crystal; system; method; remark; result
surface-fluorinated monoclinic HfO₂(1̄11) (F areal density 18.3 nm⁻²); one impact of a neutral 50 eV Ar atom, incident along the normal, aimed at a point 0.1 Å from the middle of the widest gap between the top atoms, on a line that passes 1.73 Å from F 1.0 Å above the top and 1.85 Å from F 0.3 Å above the top, slab at 0 K, at the moment of the greatest force on the projectile; r²SCAN+rVV10 on r²SCAN geometries; "not checked against measurements; one trajectory, not a mean"; potential energy change ΔE_pot from the resting slab and far-off projectile 36.06 eV
Ru dissolved interstitially in a-SiCN:H with 21% H; ground-state site in each structural model, averaged over models; DFT-r2SCAN; "not checked against measurements; the glass is a bond-switching model; charge or spin leaves the guest in some cells; the guest binds to a flaw of the glass in some cells; inside a band"; trap level E_t − E_v (+3/+2) -0.37 eV
polar orthorhombic (Pca21) HfO2 with Ni on 6.25% of the cation sites and compensating vacancies on 3.12% of the O sites; stress-free, one quasi-random Hf30Ni2O62 cell; DFT-r2SCAN; not checked against measurements; calculated VBM–CBM gap (counting any defect levels) 2.5 eV
short-circuited capacitor of tetragonal P4mm KNbO₃(001) with TiC(001) electrodes; 16 cation planes thick, ending in NbO2 below and KO above, rock-salt TiC strained to fit the film, abrupt single-domain model, polarized away from the top interface, at the interface that the polarization points away from; r²SCAN+rVV10; "not checked against measurements; the electrode is strained by up to 8.1%"; "density of atomic contacts across the interface between film-side K and electrode-side C 25.4 per nm²; shortest contact distance between film K and electrode C atoms 3.32 Å; mean contact distance d(K_film–C_electrode) 3.32 Å"